Computed values

Ba2UZnO6 (Fm-3m), neutral O vacancy, 40-atom cell / PBEsol+U / net spin magnetic moment per cell 2 Bohr magnetons / maximum site-projected spin moment 0.850 Bohr magnetons
AsBi2S2 (C2/m, monoclinic), (010) surface, 4.0-Å-thick slab / DFT-HSE06 / E_surf 0.32 J/m2
wolframite-type indium vanadate, (001) surface, 4.9-Å-thick slab / DFT-HSE06 / valence band maximum below the vacuum level 9.18 eV
Al4GaIr5 (P4/mmm, tetragonal), neutral iridium vacancy (V_Ir) (site 1 of 3), supercell size: 40 atoms, reference: pure elements / DFT-PBEsol / defect formation energy 1.43 eV
Ba2AuCu (Amm2), (110) surface, 9.7 Å film / DFT-r2SCAN / average nearest-neighbor distance 2.955 Å / film thickness (nucleus to nucleus) 8.210 Å / minimum distance between any two atoms 2.653 Å
AsAuSr (P-6m2, hexagonal), neutral arsenic antisite on the gold site (As_Au), supercell size: 24 atoms, reference: pure elements / vdW-DF2 (remark: doubtful: it includes the strain energy of another functional's geometry) / defect formation energy 1.25 eV
AsBaSb (P21/m, monoclinic), (010) surface, 8.5-Å-thick slab / DFT-r2SCAN / work function 3.37 eV
Pd3NiSi4 (Pm), neutral Si vacancy (site 3 of 4), 32-atom cell / MS0 / near-Fermi-level density of states (DOS, window half-width ≈ 0.4 eV) 0.244 states/eV per atom
RuRh7 (Fm-3m), neutral Ru-on-Rh antisite (next to 12 Rh), 32-atom cell / DFT-r2SCAN / near-Fermi-level density of states (DOS, window half-width ≈ 0.4 eV) 1.240 states/eV per atom
In3PtSn2Y3 (P-62m, hexagonal) / optPBE-vdW (remark: doubtful: it includes the strain energy of another functional's geometry) / ΔEf -0.67 eV per atom
ScCoPtGa (F-43m), (110) surface, 4.3 Å film / DFT-PBEsol / work function 3.84 eV
GaNiO6Sn2 (R3, rhombohedral) / optB86b-vdW+SOC / near-Fermi-level density of states (DOS, window half-width ≈ 0.4 eV) 0.260 states/eV per atom / maximum site-projected spin moment 1.323 Bohr magnetons / maximum absolute local orbital moment 0.143 Bohr magnetons
Ba6GaSb2 (P31m, trigonal), neutral interstitial oxygen (O_i), supercell size: 27 atoms, reference: pure elements / DFT-r2SCAN / defect formation energy -5.40 eV
AgBa2In4Zn3 (C222, orthorhombic) / DFT-PBEsol / near-Fermi-level density of states (DOS, window half-width ≈ 0.4 eV) 0.532 states/eV per atom
GaAl2As3 (P63mc), Ge substituting for As (next to 4 Al), 1 in 24 / DFT-PBEsol (remark: doubtful: the moment doesn't fit the electron count, so bands are partly filled on this k-mesh) / net spin magnetic moment per cell 0.556 Bohr magnetons / maximum site-projected spin moment 0.096 Bohr magnetons
Ca6HfS8 (Fm-3m, cubic), neutral sulfur vacancy (V_S) (6-fold site), supercell size: 30 atoms, reference: pure elements / DFT-PBEsol / defect formation energy 4.77 eV
BiCs2F6 (Fm-3m, cubic), (111) surface, 21.5-Å-thick slab / DFT-PBEsol / E_surf 0.05 J/m2
CsP2RbZn2 (P-3m1, trigonal), substitutional barium impurity at the cesium site (Ba_Cs), sublattice concentration 1/4 / DFT-PBEsol (remark: doubtful) / net spin magnetic moment per cell 0.222 Bohr magnetons / maximum site-projected spin moment 0.043 Bohr magnetons
manganese ditelluride (P-3m1, trigonal), substitutional iron impurity at the manganese site (Fe_Mn), sublattice concentration 1/9 / PBEsol+DMFT / largest lasting magnetic moment of any d shell in the paramagnetic regime 3.300 Bohr magnetons / largest instantaneous d-electron local moment 3.499 Bohr magnetons
Au4Ba3 (Immm, orthorhombic), (100) surface, 10.9-Å-thick slab / DFT-r2SCAN / average nearest-neighbor distance 3.064 Å / film thickness (nucleus to nucleus) 8.968 Å / minimum distance between any two atoms 2.753 Å
C2SiTa (Cm, monoclinic), (010) surface, 4.9-Å-thick slab / DFT-r2SCAN / work function 4.50 eV
CrB-type niobium monoboride (Cmcm, orthorhombic), substitutional oxygen impurity at the boron site (O_B), sublattice concentration 1/14 / DFT-PBEsol / near-Fermi-level density of states (DOS, window half-width ≈ 0.4 eV) 0.307 states/eV per atom
Ba2MgTeO6 (Fm-3m), V substituting for Te, 1 in 4 / r2SCAN+D3(BJ)-ATM / net spin magnetic moment per cell 1 Bohr magnetons / maximum site-projected spin moment 0.137 Bohr magnetons
Nb2Ru6B (Fm-3m), (111) surface, 4.5 Å film / r2SCAN+D3(BJ)-ATM / near-Fermi-level density of states (DOS, window half-width ≈ 0.2 eV) 1.266 states/eV per atom